Simulation summary

DFT (r2SCAN) predicts that the (100) surface of Ba2AlSbO6 (Fm-3m) (ending in half a plane of Ba2O2 over AlSbO4, from the bulk band edges) has an EA of 2.18 eV.
hybrid DFT (HSE06) gives substitutional fluorine on the oxygen site (F_O) in SrTe3O8 (P4_2/m) (Wyckoff position 8k (0.19, 0.59, 0.19)) an E(+/-) - E_VBM of 2.42 eV and an E_CBM - E(+/-) of 1.30 eV.